Formula, Space group, Theory, Compression modulus [GPa]
ScFeRuP2, I-4m2, r2SCAN meta-GGA, 193
Ag2NiF5, "Pbam, #55", r²SCAN+U, 75
AgCuCdSiSe4, "I-4, #82", r2SCAN meta-GGA, 61
Zr2CAs, "P6_3/mmc, #194", r2SCAN meta-GGA, 170
C13H13N3O2, P21, r²SCAN+rVV10, 12
Co2FeF6, "C2/m, #12", r²SCAN+U, 100
ordered Ba0.5Sr1.5Cu, "C2/m, #12", r²SCAN+rVV10, 15
BaTeSe3, "P2_1/c, #14", r²SCAN+rVV10, 31
Y2Ni7Al12, "P-6, #174", r2SCAN meta-GGA, 127
AgBiO2, "P6_3/mmc, #194", r2SCAN meta-GGA, 99
BaY2O4, "Fd-3m, #227", r2SCAN meta-GGA, 112
BaMg2AuGe, I4mm, r2SCAN meta-GGA, 52
Sr2MgAs2, Ibam, r²SCAN+rVV10, 46
SrCo(PO4)2, C2/m, r²SCAN+U, 85
MnSc2S4, Fd-3m, r2SCAN meta-GGA, 76
Cu3Co4ZrO12, "Im-3, #204", r²SCAN+U, 248
Sc2MgFeC, "P4/mmm, #123", r2SCAN meta-GGA, 96
Cs3As, "P6_3cm, #185", r²SCAN+rVV10, 11
FePt2, "P-62m, #189", r2SCAN meta-GGA, 232
Ni4AlAs3, "P-6m2, #187", r2SCAN meta-GGA, 149
C14H9Cl2N, P-1, r²SCAN+rVV10, 12
CoRh2Ir9, "P4/mmm, #123", r2SCAN meta-GGA, 342
BaLaNiS3, Cmcm, r²SCAN+rVV10, 53
Ba2Au2Zn3, "C2/m, #12", r2SCAN meta-GGA, 50